Simulation summary

Crystal, Space group, System, Theory, Remark, Result
monoclinic ordered Ga0.5Al0.5P0.625As0.375, "Cm, no. 8", "C substitutional on P (C_P) (site 2 of 5), 1 in every 10 substituted", DFT (LDA), doubtful: it includes the strain energy of another functional's geometry, substitution energy E_sub 2.75 eV
Ti2C, Fd-3m, "B substituting for C, 12.5% B", DFT-PBE, -, electronic DOS in a window of about ±0.4 eV centered on the Fermi energy 0.580 states/eV per atom
tetragonal In3P2As, "I-4m2, no. 119", -, PET-OMAD-S (machine-learned potential), without LO-TO splitting, highest optical phonon frequency at Γ 314 cm⁻¹
monoclinic ordered Ga0.6Al0.4N, "Cm, no. 8", "neutral Al on the Ga site (Al_Ga) (site 3 of 3), 30-atom cell, chemical potentials of the pure elements", DFT-PBE, doubtful: it includes the strain energy of another functional's geometry, energy of formation -1.92 eV
TaNb2VO8, P-1, -, DFT-PBEsol, doubtful: it includes the strain energy of another functional's geometry, heat of formation -2.60 eV per atom
monoclinic GaAlS3, "Cc, no. 9", -, DFT-PBEsol, -, Debye temperature from elastic constants 337.1 K
rhombohedral Sb2SeTe2, "R3m, no. 160", "free-standing 2D crystal, 1L", PBE+D3, doubtful, electron affinity χ 4.32 eV
(010) orthorhombic Hf3CN2 surface, "Immm, no. 71", t_film = 9.1 Å, DFT-PBE, -, workfunction 2.45 eV